We ran HSE06 on r2SCAN+rVV10 geometries on polar orthorhombic (Pca21) Hf0.5Zr0.5O2 with Mg on 3.12% of the cation sites and compensating vacancies on 1.56% of the O sites ((111)-oriented film at -1% epitaxial strain, biaxial, one Zr16Hf15MgO63 special quasirandom structure, uniform switching through the Pbcm phase, oxygen ions passing through the cation planes) and found that its theoretical band gap (at the transition state) is 5.04 eV.

When tetragonal (P42/nmc) HfO2 with Yb on 6.25% of the cation sites and compensating vacancies on 1.56% of the O sites (stress-free, one quasi-random Hf30Yb2O63 cell) is calculated with HSE06 on r2SCAN+rVV10 geometries (remark: not checked against measurements; 4f levels left out), the theoretical band gap (counting any defect levels) is 6.04 eV.

We ran HSE06 on r2SCAN+rVV10 geometries on polar orthorhombic (Pca21) HfO2 with Sm on 12.5% of the cation sites and compensating vacancies on 3.12% of the O sites (cell and ions relaxed to zero stress, single Hf28Sm4O62 SQS cell) (remark: not checked against measurements; 4f levels left out) and found that its theoretical band gap (counting any defect levels) is 5.35 eV.

We ran HSE06 on r2SCAN+rVV10 geometries on tetragonal (P42/nmc) HfO2 doped with 12.5 cation% Ce clustered on neighboring cation sites (Hf28Ce4O64 supercell, cell shape and volume relaxed to zero stress) (remark: not checked against measurements; the tetragonal cell is distorted, and is tetragonal only on average) and found that its theoretical band gap (counting any defect levels) is 3.94 eV.

When Al-substituted m-phase ZrO2 (P21/c) with an Al cation fraction of 6.25% and a compensating O-vacancy fraction of 1.56% (epitaxially strained to the (001) plane of the polar phase at +3% biaxial strain, in its own lowest-energy orientation, single Zr30Al2O63 SQS) is calculated with HSE06 on r2SCAN+rVV10 geometries (remark: not checked against measurements), the theoretical band gap (counting any defect levels) is 5.26 eV.

When an antiparallel bilayer of SnS2 on H-MoTe2 in AbA CbA stacking (anion positions in capital letters, lowest plane first, strained to remove the lattice mismatch) is calculated with HSE06 on r2SCAN+rVV10 geometries (remark: not checked against measurements), the theoretical band gap is 0.50 eV.

We ran HSE06 on r2SCAN+rVV10 geometries on wurtzite AlN co-doped with Ca on 4.17% of cation sites and O on 4.17% of anion sites (fully relaxed, one Al46Ca2N46O2 SQS, lowest unconstrained polarization switching pathway found for 48 f.u.) and found that its theoretical band gap (at the transition state) is 4.74 eV.

When rutile TiO2 with 1 Be for Ti and 1 O vacancy in 16 formula units (lowest arrangement found, stress-free, space group P1) is calculated with HSE06 on r2SCAN+rVV10 geometries (remark: not checked against measurements; the rutile cell is partly reconstructed; the rutile cell can't hold a distortion that may lower it), the theoretical band gap is 3.60 eV.